With HSE06-D3(BJ)//r2SCAN+rVV10, we obtain for the ligand transfer F* + BCl3 → Cl* + BFCl2, which hands Cl to a top In atom (originally bonded to 6 F; already with 2 Cl in place of as many F) on InF3(01-12) (1.17 nm² cell) (remark: not checked against measurements; other bonds change too; the product has a lower form) a ΔE$_{rxn}$ (separated reactants → separated products) of -0.05 eV and a ΔE$_{des}$ of the gaseous product of 1.17 eV. With PBEsol on HSE06 geometries, we obtain for the tantalum–lanthanum complex (Ta$_{\mathrm{Hf}}$–La$_{\mathrm{Hf}}$) in baddeleyite-type HfO$_2$ (charge +1, spin 1/2, about C1 symmetry, nucleus: Hf with 7 O at 2.00 to 2.42 Å, 2.09 Å from the atom with the most spin) a Voronoi spin population of the atom of -0.009 electrons. With RPBE ΔSCF on r2SCAN+rVV10 geometries, we obtain for a Ga atom (in a molecule with no bond to the surface; bonded to 3 C) of intact adsorbed GaEt3 on (111)-oriented CoSi$_2$ with a bare surface ending in the atomic planes Si, Co, Si (adsorption density 0.91 nm⁻²) (remark: not checked against measurements; at best metastable, as a reacted form is lower; a charge-transfer final state, so the main line may lie higher) a ΔBE Ga 2p3/2 + φ (ref. Ga bonded to 3 C in gaseous GaEt3, φ of the adsorbate-free surface) of -2.45 eV. Calculations on Al diffusion along the coincidence interface of Ru(0001) with Ta-terminated WC-type TaN(0001) (16:13 lattice match, 13.9° rotation, strains of 2.2% and 2.2% in TaN) with PBEsol (remark: the same calculation in r2SCAN missed its lab check; an idealized interface) yield a Q ∥ [2-1-10] (incl. any defect formation) of 3.93 eV, a Q ∥ [01-10] (incl. any defect formation) of 3.93 eV, a minimum activation energy over directions, referenced to bulk diffusion of -1.11 eV and an activation energy in the easiest direction minus the bulk value, plus the segregation energy of -1.42 eV. Calculations on the gas-phase abstraction Cu(P(CH3)3)(acac) + CH3 → Cu(CH3C(O)CHC(CH2)O)(P(CH3)3) + CH4 (acac: acetylacetonate) with ωB97X-D3(BJ) yield a Cu Hirshfeld charge (first product) of 0.28 e, a r(C–H) for the bond formed in the second product of 1.10 Å, a Mayer bond index for the C-H bond formed in the second product of 1.00 and a Hirshfeld charge of the carbon atom in the second product of -0.17 e. With BEEF-vdW on rev-vdW-DF2 geometries, we obtain for an ordered monolayer of the thiol C10H5F17S (R-SH → RS* + H*, R = 1H,1H,2H,2H-perfluorodecyl, H* on a surface anion) on rutile GeO$_2$, clean (110) surface (grafting density 2.24 molecules/nm², 2 per simulation cell) (remark: this kind of calculation missed its lab check; sensitive to the slab's thickness; such changes were mostly too negative) a surface-dipole contribution to the work function change on coating (vacuum-level step, no band bending) of -0.75 eV. Calculations on a gold-on-silicon substitution (Au$_{\mathrm{Si}}$) in beta-SiC (total spin moment of 2 μB in the -1 charge state and 1 μB in the -2 charge state) with r2SCAN + one-dimensional multiphonon theory with HSE06 coupling (remark: the spin is unsure; one charge would lose its carrier to a band; the carrier changes its orbital on the way; such values missed their lab check badly, and real capture can be far faster) yield a direct MPE electron capture cross section at 300 K (initial charge -1) of 4.9e-18 cm². Calculations on Co on Ti's site in tetragonal SrTiO3 in I4/mcm (charge 0, spin 1/2, about C1 symmetry, nucleus: Co with 6 O at 1.82 to 1.95 Å, part of the defect and with the most spin) with HSE06 (remark: not checked against measurements; some of the distortion may be the host's own) yield an e²Qq/h (⁵⁹Co) of -163 MHz and an electric field gradient asymmetry parameter of 0.06. Calculations on vacancy-mediated migration of beryllium in NbSi$_2$ in #180 (Si-site substitutional–vacancy pair, vacancy also on the Si site) with PBEsol on r2SCAN geometries (remark: not checked against measurements) yield a solute–vacancy binding energy (positive = attractive) of -0.07 eV. With r2SCAN on HSE06 geometries, we obtain for the hydrogen–sulfur complex (H$_{\mathrm{i}}$–S$_{\mathrm{C}}$) in cubic diamond (C) (charge 0, spin 1/2, about Cs symmetry, nucleus: C with 4 C at 1.53 to 1.56 Å, 3.06 Å from the atom with the most spin, mean of 2 alike) a Voronoi spin population of the atom of 0.009 electrons. With LAK on r2SCAN geometries, we obtain for an O atom (bonded to 4 Zn; 2.69 Å from the defect) at interstitial H (charge +1; as a hydroxyl; nearest metals Zn at 2.3 Å, Zn at 2.5 Å, Zn at 2.5 Å, Zn at 2.5 Å and In at 2.6 Å) in amorphous indium zinc oxide with an atomic In:Zn ratio of 1:3 (remark: such values missed their lab check; a learned potential made the glass) an oxygen-17 quadrupolar coupling C_Q of -2.24 MHz. With r2SCAN, we obtain for diffusion of the Al vacancy along the coincidence interface of RuAl(110) with N-terminated TiN(111) (matched at 13:21 surface cells, rotated by 11.3°, TiN strained by 1.7% and -1.2%) (remark: this method missed its lab check; an idealized interface; not relaxed in its magnetic state) a point-defect segregation energy from bulk RuAl (negative if exothermic) of -2.05 eV. With HSE06 on r2SCAN geometries, we obtain for the 108 O atoms in amorphous In-Ga oxide (In:Ga = 1:2) (defect-free, quenched sample 3) (remark: such values missed their lab check; a learned potential made the glass) an average magnitude of the ¹⁷O quadrupole coupling constant C_Q over all O atoms of 4.47 MHz, a ¹⁷O QCC C_Q (mean magnitude over the 78 oxygen atoms coordinated to 3 metal centers) of 5.19 MHz and a ¹⁷O QCC C_Q (mean magnitude over the 30 oxygen atoms coordinated to 4 metal centers) of 2.59 MHz. Calculations on O-vacancy defect in amorphous In$_2$O$_3$ (N = 180 atoms, sample 3, E$_F$ − E$_{CBM}$ = 0, with respect to ½O$_2$) with HISS (remark: a learned potential made the glass; not checked against measurements) yield a formation energy E^f[X^q] of the lowest-energy site, q = +2 of 2.24 eV. With PBEsol on r2SCAN+rVV10 geometries, we obtain for a free-standing (111) film of 5 cation layers cut from monoclinic (P21/c) ZrO2 (with 3 HCl taken up on each face per 49 Å² cell) (remark: not checked against measurements) a specific surface energy (mean of both faces, relative to the crystal and free HCl at 0 K) of -0.04 J/m2 and an E$_{form}$ from bulk monoclinic P21/c and free molecular HCl at 0 K of -11.9 meV per cation. Calculations on a Zn atom (bonded to 4 O; 3.17 Å from the defect) at an O vacancy with one H 2.9 Å away (charge -1; as H on metal; the missing O was bonded to 4 Zn; the metals nearest to the vacant site are Zn at 1.5 Å, Zn at 1.6 Å, Zn at 1.8 Å, Zn at 2.3 Å and Zn at 3.2 Å) in amorphous In-Zn oxide (In:Zn = 1:2) with HSE06 on r2SCAN geometries (remark: such values missed their lab check; a learned potential made the glass; it may ionize in a larger cell; metals trap two of the electrons, and in HSE06 such forms are almost never as stable as charge +1) yield a C_Q(⁶⁷Zn) of 16.0 MHz.